Simulation summary

| Formula | Symmetry | Case | Theory | Remark | Result |
|---|---|---|---|---|---|
| CaMgGe | Pnma | Tm on Ca's site | r²SCAN with HSE06 band edges | further charges may be stable; 4f levels left out | donor level (+/0) above Ev 0.28 eV; donor level (+/0) below Ec 0.01 eV |
| V₂SiO₄ | Pnma | (100)-oriented surface, outermost layer V, subsurface 2 O, from the bulk band edges | HSE06 | - | ionization potential (IP) 3.52 eV |
| sulvanite Cu₃VS₄ | - | (110)-oriented surface, outermost layer half a plane of Cu, subsurface S | r²SCAN | - | lowest empty surface level below the bottom of the conduction band 0.19 eV; isotropic part of the surface stress tensor (positive for tension) 0.1 N/m |
| cubic boron nitride | - | (S_N + Mg_B) complex | HSE06 | - | donor level (+/0) above Ev 0.29 eV; donor level (+/0) below Ec 5.50 eV |
| SrAgZn | Imm2 | (110)-oriented surface, outermost layer half a plane of Sr, subsurface Ag | r²SCAN | - | WF 2.74 eV |
| C7H8KNO3 | P21/c | - | r²SCAN+rVV10 | - | interlayer distance in the bulk crystal 14.48 Å; shortest interatomic distance between layers 2.23 Å |
| AgGaP₂Se₆ | P3̄1c | point defect Br_Se, optimal growth conditions for forming the defect | r²SCAN+rVV10 with HSE06 band edges | - | formation energy (charge +1, Fermi level at VBM) 0.51 eV |
| chalcopyrite cadmium silicon arsenide | - | point defect Siᵢ | r²SCAN with HSE06 band edges | - | double donor level (2+/+) above Ev 0.35 eV; double donor level (2+/+) below Ec 1.08 eV; donor level (+/0) above Ev 0.73 eV; donor level (+/0) below Ec 0.69 eV |
| silver zinc phosphate (AgZnPO₄) | P2₁ | point defect V_Zn, site 2a: 0.48 0.69 0.17 | r²SCAN with HSE06 band edges | further charges may be stable | double acceptor level (−/2−) above Ev 2.45 eV; double acceptor level (−/2−) below Ec 1.44 eV |
| Ag₂BeGeSe₄ | I4̄ | point defect Hᵢ | r²SCAN with HSE06 band edges | - | ZPL position for hole capture by a center of charge -1 0.89 eV; lattice reorganization energy λ (h⁺ capture, initial q = -1) 0.44 eV; PL peak position for radiative hole capture by the -1 charge state 0.46 eV; free-to-bound emission linewidth at 300 K (hole capture in charge state -1) 0.36 eV |
| rhombohedral YOF | R-3m | interstitial O | r²SCAN with HSE06 band edges | - | double donor level (2+/+) above Ev 1.03 eV; double donor level (2+/+) below Ec 5.61 eV; donor level (+/0) above Ev 1.17 eV; donor level (+/0) below Ec 5.47 eV; acceptor level (0/−) above Ev 2.55 eV; acceptor level (0/−) below Ec 4.09 eV |
| ordered SrTe₀.₂Se₀.₈ | I4/m | (110)-oriented surface, outermost layer SrSe, subsurface SrSe and SrSe, from the bulk band edges | r²SCAN+rVV10 | - | CBM depth below vacuum 2.24 eV |